First-principles data

| Formula | Symmetry | Case | Method | Average nearest-neighbor distance around Nb (CN = 7) [angstrom] | Average nearest-neighbor distance around Ta (CN = 7) [angstrom] |
|---|---|---|---|---|---|
| NbTaB3 | #12 | superlattice, 2/2 stacking | r²SCAN | 2.422 | 2.420 |